Calculated properties

With RPBE at r²SCAN's lattice, we obtain for the Si_Y–O_i pair in bixbyite yttrium(III) oxide (defect charge +1, C1 point symmetry) an interatomic distance d_Si–O from the defect Si, averaged over 3 adjacent O atoms of 1.660 Å and an O-O bond distance at the defect site of 1.483 Å.